zinc-blende SiGe (space group F-43m), interstitial Mn, an ordered alloy, charge 0, spin 3/2, about C3v symmetry, nucleus: Si with 4 Ge at 2.38 to 2.40 Å, 4.64 Å from the atom with the most spin, mean of 3 alike by PBEsol on HSE06 geometries (remark: the ground state is unsure; the isotropic part lacks core polarization) => isotropic ²⁹Si hyperfine coupling a -4.85 MHz, axial ²⁹Si hyperfine coupling b (A∥ = a + 2b) -0.38 MHz
beta-Si3N4 (space group P63/m), Mg(Si)-O(i), charge -1, spin 1/2, about Cs symmetry, nucleus: Si with 4 N at 1.72 to 1.75 Å, 2.76 Å from the atom with the most spin by DD-PBE0 on HSE06 geometries (remark: the isotropic part lacks core polarization) => isotropic ²⁹Si hyperfine coupling a 1.74 MHz, axial ²⁹Si hyperfine coupling b (A∥ = a + 2b) -0.57 MHz
Si, In(Si)-Cr(i), charge +1, spin 2, about Cs symmetry, nucleus: Si with 4 Si at 2.32 to 2.36 Å, 4.84 Å from the atom with the most spin, mean of 2 alike by DD-PBE0 on HSE06 geometries (remark: the isotropic part lacks core polarization) => isotropic ²⁹Si hyperfine coupling a -5.74 MHz, axial ²⁹Si hyperfine coupling b (A∥ = a + 2b) -0.36 MHz
4H-SiC, Cl(C)-P(C), 4H polytype, charge -1, spin 1/2, on the hexagonal site of C and the quasi-cubic site of C, about C1 symmetry, nucleus: Si with 4 C at 1.88 to 1.89 Å, 2.68 Å from the atom with the most spin by PBEsol on HSE06 geometries (remark: probably depends on the cell's size; rough, as it's sensitive to the k-mesh; the isotropic part lacks core polarization) => isotropic ²⁹Si hyperfine coupling a -40.2 MHz, axial ²⁹Si hyperfine coupling b (A∥ = a + 2b) -1.62 MHz
α-quartz SiO2 (space group P3221), Mg(Si)-Sn(Si), charge -1, spin 1/2, about C1 symmetry, nucleus: Si with 4 O at 1.61 to 1.62 Å, 5.42 Å from the atom with the most spin by HSE06 hybrid DFT (remark: HSE06, which gave the structure, may spread the hole too far; the isotropic part lacks core polarization) => isotropic ²⁹Si hyperfine coupling a 0.79 MHz, axial ²⁹Si hyperfine coupling b (A∥ = a + 2b) -0.20 MHz